Calculated properties

| Compound | System | Functional | Result |
|---|---|---|---|
| second transition state in the aqueous cleavage of the B-O bond of B(OH)2-OPO(OH)2 (a cluster model of borophosphosilicate glass) by water | 3 further explicit waters, in pure water, associative path; at this point: H transfer | ωB97M-V/SMD//B3LYP-D4 | Wiberg bond order (WBO) of the boron–oxygen bond to the leaving group 0.69; net atomic charge of the boron centre from intrinsic atomic orbitals 0.91 e; IAO atomic charge on the departing O atom -0.88 e |
| the second transition state in the aqueous cleavage of the B-O bond of B(OH)2-OB(OH)2 (a cluster model of B2O3) by F⁻ | 3 further explicit waters, etchant at 1 mol/L, associative path; at this point: B-O breaks | ωB97M-V/SMD//B3LYP-D4 | Wiberg bond order (WBO) of the boron–oxygen bond to the leaving group 0.12; net atomic charge of the boron centre from intrinsic atomic orbitals 1.01 e; IAO atomic charge on the departing O atom -0.87 e |
| the first transition state in the aqueous cleavage of the B-O bond of B(OH)F-OSi(OH)3 (a cluster model of borosilicate glass) by HF | 3 further explicit waters, etchant at 1 mol/L, associative path; at this point: B-F forms and H transfer | ωB97M-V/SMD//B3LYP-D4 | Wiberg bond order (WBO) of the boron–oxygen bond to the leaving group 0.91; net atomic charge of the boron centre from intrinsic atomic orbitals 1.00 e; IAO atomic charge on the departing O atom -0.90 e; bond order (Wiberg) of the nascent B–F bond 0.24 |
| second transition state in the aqueous cleavage of the B-O bond of B(OH)2-OSi(OH)3 (a cluster model of borosilicate glass) by H2PO4⁻ | 3 further explicit waters, etchant at 1 mol/L, associative path; at this point: H transfer | ωB97M-V/SMD//B3LYP-D4 | Wiberg bond order (WBO) of the boron–oxygen bond to the leaving group 0.55; net atomic charge of the boron centre from intrinsic atomic orbitals 0.88 e; IAO atomic charge on the departing O atom -0.82 e |